RhMnAsO [P4/nmm, no. 129], neutral interstitial nitrogen atom, 32-atom cell; r²SCAN; density of states within about 0.4 eV of the Fermi level: 0.209 states/eV per atom; spin polarisation near the Fermi level: 4.30 %; net spin moment of the cell: 2.142 μB; largest spin moment on one atom: 4.108 μB
Au4RhMg2 [I4/mmm, no. 139], neutral gold-on-magnesium antisite defect, 28-atom cell; r²SCAN; density of states within about 0.4 eV of the Fermi level: 0.364 states/eV per atom